When the reaction O-H* + Hf(NMe2)4 → O-Hf(NMe2)3* + HNMe2 (Hf(NMe2)4 = tetrakis(dimethylamido)hafnium) at a full inhibitor layer of (diethylamino)trimethylsilane (bound by SiMe3(NEt2) + H* → SiC3H9* + C4H11N; 2.5 per nm²) on amorphous HfO2 with 6.7 OH per nm² (1.19 nm² cell, gas at 10 Pa) is calculated with transition-state theory on ωB97M-V//r2SCAN+rVV10 (remark: not checked against measurements; a surface atom is drawn up, over an unknown barrier; one patch of a glass that a learned potential made; the top may be a constrained point on the way into the layer; with estimated vibrations), the lg(k_rev/s⁻¹), T = 250 °C is 3.8.
We ran transition-state theory on optB88-vdW//r2SCAN+rVV10 on the reaction [C2H3O2]* + TiCl4 → Cl* + [C2H3O2]TiCl3* at a full inhibitor layer of acetic acid (bound by AcOH → C2H3O2* + ½ H2; 5.6 per nm²) on TiN (100), bare (1.78 nm² slab cell, gas phase at 10 Pa) (remark: not checked against measurements; an unconfirmed saddle; with estimated vibrations) and found that its lg(k_rev/s⁻¹), T = 250 °C is 11.4.
We ran transition-state theory on HSE06-D3(BJ)//r2SCAN+rVV10 on the reaction [C2H3O2]* + Hf(MeCp)2Me2 → Me* + [C2H3O2]Hf(MeCp)2Me (Hf(MeCp)2Me2 = dimethylbis(methylcyclopentadienyl)hafnium) at a full inhibitor layer of acetic acid (bound by AcOH + NH2* → C2H3O2* + NH3; 4.3 per nm²), less one molecule per cell, on amorphous Si3N4 film surface with NH2 and NH site densities of 4.3 and 4.3 nm⁻², respectively (1.16 nm² slab cell, gas phase at 10 Pa) (remark: not checked against measurements; from a constrained structure, not a true saddle; its edge-sharing tetrahedra may be unusually reactive; one patch of a glass that a learned potential made; the slab has a lower form; with estimated vibrations) and found that its lg(k_rev/s⁻¹), T = 250 °C is -10.8 and its log10 of the reaction probability per impingement at T = 250 °C is -15.3.
When the reaction RuEt(CO)2* + H2 → RuH(CO)2* + C2H6 on methylated amorphous SiO2 (a model of SiOCH), with 2.8 Si-CH3 and 1.4 OH per nm², carrying the product of O-H* + RuCpEt(CO)2 → O-RuEt(CO)2* + CpH (1.45 nm² slab cell, gas phase at 10 Pa) is calculated with transition-state theory on r2SCAN+rVV10 (remark: not checked against measurements; one patch of a glass that a learned potential made; the slab may have a lower form), the lg(k_rev/s⁻¹), T = 250 °C is 3.7 and the log10 of the reaction probability per impingement at T = 250 °C is -3.7.
When the reaction RuO4 → RuO3* + O* at a full inhibitor layer of 1-hexyne (bound by BuCCH → C6H9* + ½ H2; 6.1 per nm²) on bare Cu(111) surface (1.48 nm² slab cell, gas phase at 10 Pa) is calculated with transition-state theory on r2SCAN+rVV10 (remark: not checked against measurements; each molecule is taken to wait as the bound ion; from a constrained structure, not a true saddle; the inhibitors move aside, over an unknown barrier; the rate leaves out the wait in a deeper state, so may be far too fast; the top may be a constrained point on the way into the layer; with estimated vibrations), the lg(k_rev/s⁻¹), T = 250 °C is -7.4 and the log10 of the reaction probability per impingement at T = 250 °C is -4.4.
When the reaction Mo(cht)(CO)3 → C10H7MoO3* + H* (by C-H scission; Mo(cht)(CO)3 = tricarbonyl(cycloheptatriene)molybdenum) on bare Ru(0001) surface (1.01 nm² slab cell, gas phase at 10 Pa) is calculated with transition-state theory on optB88-vdW//r2SCAN+rVV10 (remark: r2SCAN+rVV10 missed its lab check on sticking probabilities; other bonds change too), the lg(k_rev/s⁻¹), T = 250 °C is 6.7.
When the reaction 2 SiC4H11O3* → SiC4H10O3* + C4H10 + SiH2O3* at a full inhibitor layer of butyltrihydroxysilane (bound by Si(nBu)(OH)3 → SiC4H11O3* + ½ H2; 5.4 per nm²) on bare W(110) surface (surface cell area 1.48 nm²) is calculated with transition-state theory on rev-vdW-DF2//r2SCAN+rVV10 (remark: r2SCAN+rVV10 missed its lab check on layers' densities and losses; other bonds change too; the products may lie far above their lowest places), the lg(k_rev/s⁻¹), T = 250 °C is -10.4.
We ran transition-state theory on optB88-vdW//r2SCAN+rVV10 on the reaction EtOH → OEt* + H* (by O-H scission; EtOH = ethanol) on clean (001) surface of C54-TiSi2 (1.57 nm² slab cell, gas phase at 10 Pa) (remark: r2SCAN+rVV10 missed its lab check on sticking probabilities; other bonds change too; the slab has a lower form) and found that its lg(k_rev/s⁻¹), T = 250 °C is 1.2.
We ran transition-state theory on r2SCAN+rVV10 on the reaction MoOF4 → MoOF3* + F* at a full inhibitor layer of aniline (bound by aniline → C6H6N* + ½ H2; 2.6 per nm²) on bare Mo(110) surface (1.54 nm² slab cell, gas phase at 10 Pa) (remark: not checked against measurements; each molecule is taken to wait as the bound ion; the inhibitors move aside, over an unknown barrier; the top may be a constrained point on the way into the layer; with estimated vibrations) and found that its lg(k_rev/s⁻¹), T = 400 °C is 5.2.
When the reaction O-H* + AlMe3 → O-AlMe2* + CH4 (AlMe3 = trimethylaluminium) on OH-terminated amorphous Al2O3 (7.2 OH nm⁻²) (1.11 nm² slab cell, gas phase at 10 Pa) is calculated with transition-state theory on r2SCAN+rVV10 (remark: this method missed its lab check on sticking probabilities; a lower path may exist; one patch of a glass that a learned potential made; the slab has a lower form), the lg(k_rev/s⁻¹), T = 250 °C is -7.2 and the log10 of the reaction probability per impingement at T = 250 °C is 0.0.
When the reaction Ru(EtCp)* + H2 → RuH(EtCp)* + H* (with that H on an atom that held the fragment) on O-bound (ethylcyclopentadienyl)ruthenium fragment from the reaction of (EtCp)2Ru with surface O-H (byproduct EtCpH) on amorphous Ta2O5 having 4.7 OH per nm² (1.27 nm² slab cell, gas phase at 10 Pa) is calculated with transition-state theory on ωB97M-V//r2SCAN+rVV10 (remark: not checked against measurements; one patch of a glass that a learned potential made; the slab has a lower form), the lg(k_rev/s⁻¹), T = 250 °C is 7.7.